| Compound | Space group | Case | Theory | Remark | Result |
|---|---|---|---|---|---|
| sphalerite zinc telluride | - | bismuth incorporated on the tellurium sublattice, 1-in-16 replacement | DFT (PBE) | - | lattice constant a 6.189 Å; ⟨d_NN⟩ (dopant site, 4-fold coordination) 2.685 Å; volume change per atom 0.475 % |
| (100) orthorhombic In2PBr surface | Pmn21 | 8.3 Å thick film | PBEsol+D3(BJ) | - | ionisation energy 4.7 eV |
| triclinic Hg2ZnTe3 | P1 | neutral mercury monovacancy (site 4 of 4), 24-atom supercell, referenced to the pure elements | DFT (PBEsol) | - | formation enthalpy 1.4 eV |
| BaCaSi4 | C2221 | (110) surface, 13.0 Å film | PET-OMAD-S (machine-learned potential) | - | surface formation energy 0.7 J m⁻² |
| (11-20) θ-tantalum nitride surface | - | 4.4 Å thick film | DFT (r2SCAN) | - | near-Fermi-level density of states (DOS, window half-width ≈ 0.2 eV) 0.924 states/eV per atom |
| MnCo | P-6m2 | (11-20) surface, 6.1 Å film | DFT (r2SCAN) | doubtful: it includes the strain energy of another functional's geometry | surface formation energy 1.5 J m⁻² |
| Rb3Au3Sb2 | R-3m | Pt substituting for Au, 1 in 12 | HSEsol | - | total spin magnetic moment of the cell 1 Bohr magnetons; maximum local spin moment 0.267 Bohr magnetons |
| (100) monoclinic TiTaGe2Si2 surface | C2 | 8.5 Å thick film | DFT (PBEsol) | - | surface formation energy 1.9 J m⁻² |